Calculated properties

Formula	Symmetry	System	Method	Remark	Result
a-Zn2SiO4	-	reaction Si-O + H2 → Si-H + H-O of one molecule with one Si-O bond, one representative site: d(Si–O) = 1.6 Å, attacked Si neighbors 4 O, leaving O neighbors 1 Si + 2 Zn, ∠Si–O–X = 96°, 149° from this bond	r²SCAN+rVV10	a learned potential made the glass	zero-point correction to the energy of the molecule beside the bond before it reacts (relative to the free gas and the empty glass) 0.13 eV
V2N	P-31m	Ti migration by the interstitial mechanism	PBEsol on r²SCAN geometries	not checked against measurements	energy of the true interstitial above the lowest form, where it takes a host atom's site 0.75 eV
amorphous Ga2O3	-	O atom (bonded to 3 Ga; to 4 Ga without the defect; 2.35 Å from the defect) at interstitial H (charge -1; as H on metal; nearest metals Ga at 1.5 Å, Ga at 2.2 Å, Ga at 2.7 Å, Ga at 2.8 Å and Ga at 2.9 Å)	HSE06 on r²SCAN geometries	such values missed their lab check; a learned potential made the glass; usually not the lowest form at this charge	quadrupole coupling C_Q of ¹⁷O 3.74 MHz
H_i defect in amorphous In-Zn oxide, cation ratio In:Zn = 1:1	-	162-atom model no. 5, EF = E_CBM, chemical potential from ½H2	HISS	a learned potential made the glass; not checked against measurements; includes a lasting rearrangement of the glass	formation energy at the most stable site (charge -1, as a hydroxyl beside two trapped electrons) 0.10 eV
clean p(2×2)-reconstructed Si0.5Ge0.5(100) surface with asymmetric dimers	-	Si atom (bonded to 3 Cl and Si) of intact adsorbed Si2Cl6, θ = 0.82 nm⁻²	HSE06 ΔSCF on r²SCAN+rVV10 geometries	not checked against measurements; one random arrangement of the alloy; at best metastable, as a reacted form is lower	core-level Si 2p3/2 binding-energy shift (relative to Si bonded to 3 Cl and Si in gaseous Si2Cl6) -2.33 eV
wurtzite GaN	P63mc	interstitial Al, charge +1, no free-carrier scattering, 1e20 defects/cm³, 300 K, relaxation-time approximation	PBEsol (partly with r²SCAN force constants) + T-matrix and Boltzmann transport	the same calculation in r2SCAN missed its lab check on dopants that give free carriers; the defect's scattering is probably a little low; rough, as an atom is too loosely held to be harmonic	phonon frequency (below which 50% of the heat is carried) 2.5 THz; phonon mean free path (below which 50% of the heat is carried) 260 nm
bare CoSi2(111), ending in a Si-Co-Si trilayer	-	ordered monolayer of the thiol C6H6S (R-SH → RS* + ½ H2, R = phenyl), grafting density 3.28 molecules/nm², 2 per simulation cell	rev-vdW-DF2	not checked against measurements	reaction energy per molecule (from the uncoated surface and the gas, negative if favourable) -1.61 eV; reaction energy per area (from the uncoated surface and the gas, negative if favourable) -5.3 eV/nm²; work function of the uncoated surface 5.32 eV
Ru2Si	Pnma, No. 62	C in an interstitial position paired with a Ru vacancy, vacancy on the 4c Ru site whose nearest neighbor is Si at 2.44 Å, in a hole beside the vacant site	PBEsol + defect scattering theory	not checked against measurements; only metastable, as the same atoms are lower as a pair	residual resistivity in the dilute limit (averaged over directions) 61.2 μΩ cm per at.%
single Pd adatom on Si(100)-(2×1):H (1 H per Si dimer atom)	-	-	transition-state theory on HSE06//r²SCAN+rVV10 with r²SCAN+rVV10's prefactor	the same calculation in r2SCAN+rVV10 missed its lab check on barriers; the adatom is metastable, as it's lower once it enters or rearranges the surface	rate per path of hopping in the easiest direction (25 °C) 17000 s⁻¹; rate per path of hopping in the easiest direction (100 °C) 800000 s⁻¹; rate per path of hopping in the easiest direction (250 °C) 6.4e+07 s⁻¹; rate per path of hopping in the easiest direction (400 °C) 7.2e+08 s⁻¹
reaction ScCp3* → Sc(cyclo[CCHCHCHCH])Cp2* + H* on Al/Sc-terminated Al3Sc(111) precovered with 2.5 CH3CH(CH2)CH3 per nm²	-	slab cell with a surface area of 2.03 nm²	r²SCAN+rVV10//rev-vdW-DF2	the same calculation in rev-vdW-DF2 missed its lab check on clean surfaces' barriers	activation barrier from the adsorbed reactant 0.52 eV; energy of the transition state less that on the clean surface, both relative to the gas -0.60 eV
Σ3 (111)[1-10] symmetric tilt CSL boundary in CsCl-type NiAl with Al substituted by Mg	-	Γ = 1/0.57 atoms/nm²	DFT (PBEsol)	not checked against measurements	segregation energy from a substitutional site in bulk NiAl (negative if bound) (most stable site) -0.31 eV
a-As2Se3	-	one N2 molecule, at the minimum-energy site of one simulation cell, centre 2.84 Å from the closest atom of the guest-free glass, closest contact N···Se = 3.15 Å	r²SCAN on r²SCAN+rVV10 geometries	not checked against measurements; a learned potential made the glass	solution energy (from the free gas, negative if bound) 0.20 eV
hexagonal La2O3(0001) hydroxylated to 10.0 OH groups/nm²	-	surface O atom (bonded to 2 La, and to Hf of the adsorbate; accepting an H bond from O; 0.1 Å above the adsorbate-free surface's top heavy atom) beside the adsorbed product of the step O-H* + O-Hf(C5H5)(NMe2)2* → (O)2Hf(C5H5)(NMe2)* + HNMe2 (earlier: HfCp(NMe2)3 binds at O-H and loses NMe2 as HNMe2), θ = 0.83 nm⁻²	PBEsol ΔSCF on r²SCAN+rVV10 geometries	its lab check passed, but had no case like this; one of several forms of this termination; the surface is metastable, as it has a lower form; the substrate's O line converged slowly; the product may have lower forms; a little less sure, as it converged slowly	core-level O 1s binding-energy shift (relative to the substrate's own line) 0.93 eV
gaseous AsHF2	-	name: difluoroarsine	binary-encounter-Bethe (BEB) theory on G0W0 levels//ωB97X-D3(BJ)	not checked against measurements	total electron-impact ionization cross section at 12 eV 0.0544 Å²; total electron-impact ionization cross section at 15 eV 0.343 Å²; total electron-impact ionization cross section at 20 eV 1.39 Å²; total electron-impact ionization cross section at 30 eV 3.29 Å²; total electron-impact ionization cross section at 50 eV 5.13 Å²; total electron-impact ionization cross section at 70 eV 5.77 Å²
unsupported orthorhombic TiO2(001) film (α-PbO2 type, Pbcn, 6 cation layers)	-	2×1 slab supercell, top and bottom each binding 3 H2O per 50 Å² cell, (hkl) in the 4.5 × 5.5 × 4.9 Å setting	r²SCAN+rVV10	not checked against measurements; these methods wrongly put other TiO2 phases below rutile	energy relative to the bulk rutile (P42/mnm) phase and free H2O at 0 K 10.9 meV per cation; energy of the crystal that it was cut from relative to the bulk rutile (P42/mnm) phase -26.6 meV per cation
Ge	Fd-3m, No. 227	interstitial C at the 30° Shockley partial, Burgers vector 1/6⟨112⟩, line along ⟨110⟩, glide plane (111), core structure: glide set, with its core atoms paired along the line, one defect per 16.1 Å of line	r2SCAN meta-GGA	not checked against measurements	transition level above the bulk valence band (+1/0, in the bulk) 0.17 eV
amorphous indium zinc oxide with an atomic In:Zn ratio of 1:5	-	O atom (bonded to 2 In and 2 Zn at 1.98 to 2.20 Å), defect-free quenched configuration #3	LAK on r²SCAN geometries	such values missed their lab check; a learned potential made the glass; the sign means little, as η is near 1	quadrupole coupling C_Q of ¹⁷O -2.84 MHz
Si2N2O	Cmc21	F on O's site, net spin 1 μB at charge 0 and 0 μB at charge -1, in a metastable form at charge -1	DD-r²SCAN + one-dimensional multiphonon theory with HSE06 coupling	one charge is never the lowest (negative U); such values missed their lab check badly, and real capture can be far faster	direct multiphonon capture cross-section at 300 K (electron capture at charge 0) 1.3e-15 cm²
(0001)-oriented β-Si3N4 with 6.0 NH2 and 6.0 NH surface species per nm²	-	gain peak (mostly the N-H stretch of NH bonded to two Si) in the infrared difference spectrum (after less before, reacting groups only, field normal to the surface, 20 cm-1 line width) of the step N-H* + HfCl4 → N-HfCl3* + HCl, 1.5 nm² per periodic cell	r²SCAN+rVV10	not checked against measurements; the product may have lower forms	infrared intensity gained (per cell, as that of one line of the same height) 2.4 km/mol
layered hexagonal (held flat) AlN with Mg on 8.33% of the cation sites and Si on 8.33% of the cation sites	-	clamped to the wurtzite phase's (0001) plane at -3% biaxial strain, one quasi-random Al40Mg4Si4N48 cell	r²SCAN+rVV10	not checked against measurements	lattice constant a 3.016 Å; lattice constant c 4.691 Å
amorphous In-Ga oxide (In:Ga = 3:1)	-	O atom (bonded to 2 In and 1 Ga; 2.83 Å from the defect) at interstitial H (charge +1; as a hydroxyl; nearest metals In at 2.7 Å, In at 2.7 Å, In at 2.8 Å, Ga at 3.1 Å and In at 3.5 Å)	r2SCAN meta-GGA	such values missed their lab check; a learned potential made the glass	quadrupole coupling C_Q of ¹⁷O 4.10 MHz; field-gradient asymmetry η 0.64
amorphous In-Ga-Zn oxide (In:Ga:Zn = 2:3:1)	-	O atom (bonded to 3 Ga at 1.83 to 1.95 Å), defect-free, quenched sample 8	LAK on r²SCAN geometries	such values missed their lab check; a learned potential made the glass	quadrupole coupling C_Q of ¹⁷O 5.06 MHz
Si(001)–HfO2 interface	-	Hf atom (bonded to 7 O at 2.08 to 2.36 Å; 2.0 Å from the defect's centre; 6.8 Å into the amorphous HfO2 from the interface) at an O vacancy (charge +2; 5.3 Å into the amorphous HfO2 from the interface) in a stack	HSE06 hybrid DFT	one small model of the interface; includes a wider rearrangement of the stack; atoms move off their sites; the defect has rebonded away from its first site	intrinsic-atomic-orbital (IAO) charge of Hf (ground state) 1.61 e
ZrN	Fm-3m, No. 225	biaxial tension, εxx = εyy, σzz = 0, z ⊥ (100)	r2SCAN meta-GGA	-	biaxial modulus (at small strain) 609 GPa
Pca2_1 Hf0.5Zr0.5O2(001) ferroelectric capacitor with Si-terminated CoSi2(001) electrodes under short-circuit boundary conditions	-	8 cation planes thick, ordered alloy, fluorite-type CoSi2 strained to fit the film, abrupt single-domain model, polarization counted from cubic fluorite, with 1/2 H added for each outermost cation at its top interface, polarized away from the top interface, planes counted from the interface that the polarization points away from	r²SCAN+rVV10	not checked against measurements; the electrode is strained by up to 5.1%	density of states at the Fermi level in cation plane 1 0.021 per eV per cation; density of states at the Fermi level in cation plane 2 0.0011 per eV per cation; density of states at the Fermi level in cation plane 3 5.6e-05 per eV per cation; density of states at the Fermi level in cation plane 4 6.2e-06 per eV per cation; density of states at the Fermi level in cation plane 5 3.2e-05 per eV per cation; density of states at the Fermi level in cation plane 6 0.00045 per eV per cation
wurtzite Al0.75Sc0.25N with Mg on 8.33% of the cation sites and Hf on 8.33% of the cation sites	-	stress-free, one quasi-random Al28Sc12Hf4Mg4N48 cell, uniform polarization reversal through the layered hexagonal structure	DFT (PBEsol)	the same calculation in r2SCAN+rVV10 missed its lab check; real films switch at far lower fields	intrinsic coercive field from the path's steepest slope (forward) 5.9 MV/cm; intrinsic coercive field from the path's steepest slope (backward) 4.8 MV/cm
amorphous phase of In-Ga-Zn-O with 3:1:1 cation stoichiometry	-	In atom (bonded to 5 O; 3.66 Å from the defect) at an O vacancy holding two H (charge 0; as two H on metals; the missing O was bonded to 3 In and 1 Zn; nearest metals In at 2.1 Å, In at 2.1 Å, Zn at 2.3 Å, In at 2.5 Å and Zn at 2.9 Å)	r2SCAN meta-GGA	such values missed their lab check, which had only other elements; a learned potential made the glass	quadrupole coupling C_Q of ¹¹⁵In 200 MHz; field-gradient asymmetry η 0.49
Sn-doped polar orthorhombic HfO2 (Pca2₁) with Sn on 6.25% of cation sites	-	(001) thin film, in-plane biaxial strain -2%, one Hf30Sn2O64 quasirandom supercell, homogeneous ferroelectric switching with the path passing through the tetragonal polymorph	DFT (PBEsol)	the same calculation in r2SCAN+rVV10 missed its lab check; real films switch at far lower fields	intrinsic coercive field from the path's steepest slope (forward) 18.3 MV/cm; intrinsic coercive field from the path's steepest slope (backward) 19.2 MV/cm
bare Co(0001) surface	-	C atom (in CH3; bonded to 3 H, and to 3 Co of the surface) of reacted SiMe3(NHSiMe3) (split into C5H16NSi2 (on Co) and CH3 (on Co)), θ = 0.68 nm⁻²	PBEsol ΔSCF on r²SCAN+rVV10 geometries	its lab check passed, but had no case like this; other products may be lower	core-level C 1s binding energy (from the Fermi level, calibrated to one measured line) 283.97 eV
free-standing (010) slab of polar orthorhombic (Pca21) ZrO2 with 2 cation layers	-	polar axis ∥ c, double-sided H2O adsorption at 2 per 27 Å² per face	r²SCAN+rVV10	not checked against measurements	surface stress along the cell's 5.08 Å edge (positive if tensile) -0.98 N/m
a Si dangling bond (backed by three N) with added NH2 near the interface of Si3N4 on the polar faces of GaN	-	1.0 Å into the amorphous Si3N4 from interface 2, the N face, (000-1), of GaN against Si3N4	r2SCAN meta-GGA	one site in one model; shallow levels aren't counted; a lower structure may be missing; the carrier is trapped on other atoms nearby	stable charge with the Fermi level at the VBM of GaN 1 e; stable charge with the Fermi level at the CBM of GaN 0.00 e
monoclinic β-Ga2O3 (C2/m) with 4.17% of the Ga atoms replaced by Mn (1.6×10²¹ cm⁻³)	-	neutral dopants periodically arranged on Cs sites with 6-fold oxygen coordination, undoped lattice constants from r2SCAN, SOC omitted	HSE06 on r²SCAN geometries	not checked against measurements; another form is close in energy, and other methods may prefer it	magnetic moment per dopant 4 μB; magnetic moment on Mn 3.76 μB; magnetic moment on Mn's neighbors 0.08 μB